## MgZn$_{7}$O$_{8}$ (P3m1, No. 156), Ag$_\text{Zn}$ center
r2SCAN, against HSE06's band edges results
acceptor ionization energy: 1.57 eV
deepest defect transition level, from the nearer of the VBM and CBM: 1.25 eV

## LaNi$_{5}$Ge$_{3}$ (Cmcm, No. 63)
r2SCAN results
bulk elastic modulus: 146 GPa

## HoPtSb (F-43m)
r2SCAN results
volumetric mass density: 11.40 g/cm³
formation energy ΔE$_{cp}$ relative to the most competing phases: -194 meV/atom

## TcSi$_{23}$O$_{48}$ (P1, No. 1)
r2SCAN results
remark: the magnetic order is undecided
net spin moment: 0.0 μ_B/atom

## (001)-oriented SrV$_{4}$O$_{10}$ surface (P$\bar{1}$, No. 2)
r2SCAN+U results
energy of adsorption E$_{ad}$ of H bound to an anion: -0.65 eV

## RbNa2BN2 (I4/mmm)
r2SCAN results
ΔE$_{f}$: -0.7 eV atom⁻¹

## Cd$_{3}$BeSe$_{4}$ (I$\bar{4}$2m, No. 121)
r2SCAN results
net spin moment: 0.0 μ_B/atom

## Ca2NiAlO5 (Ima2)
r2SCAN results
mean atomic volume: 11 Å³/atom

## Ni7Ge4 (Imm2)
r2SCAN results
mean atomic volume: 12 Å³/atom

## MgSiTeO6 (P-31c)
HSE06 results
net spin moment: 0.0 μ_B/atom

## Ag$_{8}$In$_{2}$Ga (C2/m, No. 12)
r2SCAN results
mean atomic volume: 18 Å³/atom

## (51$\bar{1}$)-oriented RhGa$_{15}$Ge$_{4}$Sb$_{8}$Te$_{4}$ surface (Cm, No. 8)
r2SCAN results
γ$_{surf}$: 0.6 J/m^2

## (013)-oriented Ir$_{2}$Al$_{3}$ surface (Immm, No. 71)
r2SCAN results
γ$_{surf}$: 1.8 J/m^2

## (11$\bar{2}$0)-oriented Rh$_{2}$BiSb surface (P$\bar{6}$m2, No. 187)
PBEsol results
work function φ: 4.6 eV

## Ti$_{7}$WCo$_{16}$Ge$_{8}$ (Fm$\bar{3}$m, No. 225)
r2SCAN results
ΔE$_{f}$: -0.4 eV atom⁻¹

## HfSiSe (P4/nmm, No. 129)
r2SCAN+rVV10 results
bulk elastic modulus: 110 GPa

## ScInS$_{3}$ (I4$_{1}$/amd, No. 141)
G0W0@r2SCAN, before the exciton results
calculated G0W0 band gap without excitonic effects: 2.83 eV

## (110)-oriented VAl surface (Cmmm, No. 65)
r2SCAN results
work function φ: 4.1 eV

## Y2GaCrO6 (P21/c)
HSE06 results
calculated band gap: 4.5 eV

## Be$_{2}$PbSnP$_{4}$ (I$\bar{4}$, No. 82)
r2SCAN results
volumetric mass density: 4.76 g/cm³
formation energy ΔE$_{cp}$ relative to the most competing phases: 104 meV/atom
atomisation energy per atom: 3.60 eV atom⁻¹

## Mg$_{3}$CdS$_{4}$ (Cmmm, No. 65)
r2SCAN+rVV10 results
net spin moment: 0.0 μ_B/atom

## (110)-oriented N$_{6}$S$_{5}$ surface (C2/c, No. 15)
r2SCAN+rVV10 results
γ$_{surf}$: 0.2 J/m^2

## Mg7PdV8O16 (P-1)
HSE06 results
net spin moment: 0.0 μ_B/atom

## LaCu$_{2}$Bi$_{2}$ (Cmcm, No. 63), without spin polarization
r2SCAN+rVV10 results
ΔE$_{f}$: -0.5 eV atom⁻¹

## wurtz-stannite Li$_{2}$CdSnS$_{4}$
r2SCAN results
volumetric mass density: 3.39 g/cm³
formation energy ΔE$_{cp}$ relative to the most competing phases: -11 meV/atom
atomisation energy per atom: 3.43 eV atom⁻¹

## Ba$_{6}$AgP$_{2}$ (P$\bar{3}$1m, No. 162)
r2SCAN results
shear modulus μ: 5 GPa
elastic modulus (E): 14 GPa

## Ca2Al2O5 (Ima2)
DD-RSH-CAM results
calculated E$_{g}$^dir − E$_{g}$ (DD-RSH-CAM): 0.00 eV

## (112)-oriented PbSe$_{2}$ surface (I4/mcm, No. 140)
PBEsol results
remark: perhaps lowered by a distortion
γ$_{surf}$: 0.3 J/m^2

## rhombohedral Bi$_{2}$Te$_{3}$ (R$\bar{3}$m, No. 166)
r2SCAN results
volumetric mass density: 7.28 g/cm³
formation energy ΔE$_{cp}$ relative to the most competing phases: -64 meV/atom
atomisation energy per atom: 2.55 eV atom⁻¹
experiment: density 7.642 g/cm³ (tellurobismuthite), cohesive energy 2.34 eV per atom (heats of formation)

## Cu$_{3}$VSe$_{2}$S$_{2}$ (Cmm2, No. 35)
an optimally tuned hybrid with spin-orbit coupling results
calculated band gap: 1.9 eV

## Sc$_{8}$N$_{7}$ (Fm$\bar{3}$m, No. 225)
r2SCAN results
mean atomic volume: 12 Å³/atom

## PtSi$_{64}$ (R$\bar{3}$m, No. 166)
HSE06 results
calculated band gap: 0.8 eV